Simulation summary

Al/Ni-terminated NiAl(110) with adsorbed CH3NCCH2 by r²SCAN+rVV10//rev-vdW-DF2 (remark: the same calculation in rev-vdW-DF2 missed its lab check) => adsorption energy E_ads (negative = bound) -2.21 eV, ΔEf (vs. CH4(g), NH3(g), H2(g)) 3.48 eV
amorphous InGaZnO4 with a low mass density of 4.75 g cm⁻³, Zn atom (bonded to 4 O; 3.50 Å from the defect) at interstitial H (charge -1; as a hydroxyl; nearest metals Zn at 2.6 Å, Zn at 2.6 Å, In at 2.7 Å, Ga at 2.8 Å and Ga at 3.1 Å) by r²SCAN (remark: such values missed their lab check; a learned potential made the glass; metals trap two of the electrons, and in HSE06 such forms are almost never as stable as charge +1) => C_Q (e²qQ/h) of ⁶⁷Zn 25.2 MHz, η (EFG) 0.58
amorphous indium gallium zinc oxide with an atomic ratio of In:Ga:Zn = 2:1:2, O atom (bonded to 2 In and 2 Zn; 3.45 Å from the defect) at interstitial H (charge +1; as a hydroxyl; nearest metals In at 2.6 Å, Zn at 2.7 Å, In at 2.7 Å, In at 2.7 Å and In at 2.8 Å) by r²SCAN (remark: not checked against measurements; a learned potential made the glass; without the cell's charged background, about 0.2 eV higher per unit of positive charge; with the core hole its sign may differ) => initial-state O 1s core-level shift (CLS) from the mean O binding energy in the defect-free film 0.51 eV, initial-state O 1s core-level binding energy shift relative to the same atom in the defect-free structure 0.23 eV
gas-phase ligand exchange Ni(CH2CHCH2)Cp + SiH3N(CH3)2 → Ni(N(CH3)2)Cp + SiH3CH2CHCH2 by r²SCAN-D4//ωB97X-D3(BJ) (remark: not checked against measurements; spin-contaminated; part of the path wasn't followed, so the barrier may be higher) => ΔH‡(298 K) from separated reactants on the singlet surface 143.4 kJ/mol
EI fragmentation of gaseous Ru(C2H4) to Ru⁺ (Ru(C2H4) + e⁻ → Ru⁺ + C2H4 + 2e⁻) by ωB97M-V//ωB97X-D3(BJ) (remark: not checked against measurements; an atom's spin-orbit lowering may be too small) => minimum energy thermochemically required for the reaction at 0 K 8.43 eV
dissociative electron capture by gaseous IrClBr3 to give IrClBr2⁻ and atomic bromine by r²SCAN-D4//ωB97X-D3(BJ) (remark: not checked against measurements; a ground state's spin is unsure) => minimum energy thermochemically required for the reaction at 0 K -1.09 eV
aqueous cleavage of the Si-B bond of Si(OH)3-BH3⁻ (a cluster model of boron-doped silicon) by OH⁻, 3 further explicit waters, etchant at 1 mol/L, an alternative to the lowest path found, dissociative path by LC-ωPBE-D3(BJ)/SMD//B3LYP-D4 (remark: this method missed its lab check; continuum solvation is poor at so high a charge) => free energy of activation ΔG_act (25 °C, max. rise from reactants or any prior minimum) 160.6 kJ/mol
amorphous InZnO_x (In/Zn = 2/1), O atom (bonded to 1 In and 3 Zn at 1.87 to 2.31 Å), defect-free quenched configuration #1 by LAK on r²SCAN geometries (remark: such values missed their lab check; a learned potential made the glass) => oxygen-17 quadrupolar coupling C_Q 2.39 MHz